First-principles data

Q: What does PBE0-D3(BJ)//ωB97X-D3(BJ) give for the protonolysis reaction TaBr2I3(g) + HI(g) → TaBrI4(g) + HBr(g) (remark: the same calculation in ωB97M-V missed its lab check on activation energies)?
A: The ΔH‡(298 K) relative to separated reactants on the singlet surface is 12.4 kJ/mol.

Q: What does rev-vdW-DF2 give for SiH* → H* + Si* on Rh(100) (remark: the saddle is mainly another motion than the bond's breaking)?
A: The r(Si···H) of the scissile bond in the transition structure is 1.56 Å, the ν_imag of the transition state (magnitude, slab frozen) is 687 cm^-1, the Bader charge on the adsorbate in the transition state (net) is 0.69 e and the ZPE(TS) − ZPE(reactant state) is -0.05 eV.